otherwise H-covered Si(111), band of the rock of PH2 bonded to Si (one mode per cell) at the reacting site after the step PH3(g) → PH2* + H* (at two neighbouring top atoms (bare Si and bare Si)), 1.2 nm² cell | DFT-PBEsol (remark: the product may have lower forms) | harmonic normal-mode frequency: 657 cm⁻¹
4H-carborundum, Si_C-H_i complex, 4H polytype, charge -1, Cs symmetry, local vibrational mode: the highest of 3, mainly a stretch of Si-H | HSE06 at r2SCAN's lattice | mode frequency (harmonic): 1936 cm⁻¹